DFT results

At the r2SCAN meta-GGA level, an isolated H solute atom in delta-WC shows a solution energy of H on the C site of 2.63 eV, a C-site substitutional solution enthalpy of H at solute saturation of 2.87 eV and a change in supercell volume on replacing one carbon atom with hydrogen of 0.1 Å³.
According to r2SCAN meta-GGA, an isolated H solute atom in monoclinic Ti2V2C3 in C2/m, #12 has a solution energy of H on the C site of 0.09 eV, a C-site substitutional solution enthalpy of H at solute saturation of 0.99 eV and a change in supercell volume on replacing one carbon atom with hydrogen of -2.3 Å³.
According to r2SCAN meta-GGA, an isolated H solute atom in monoclinic TiNb2C2 in C2/c, #15 has a solution energy of H on the C site of 0.34 eV, a C-site substitutional solution enthalpy of H at solute saturation of 1.24 eV and a change in supercell volume on replacing one carbon atom with hydrogen of -3.0 Å³.
According to r2SCAN meta-GGA, an isolated H solute atom in orthorhombic HfTa2C2 in Immm, #71 has a solution energy of H on the C site of 0.52 eV, a C-site substitutional solution enthalpy of H at solute saturation of 1.37 eV and a change in supercell volume on replacing one carbon atom with hydrogen of -2.9 Å³.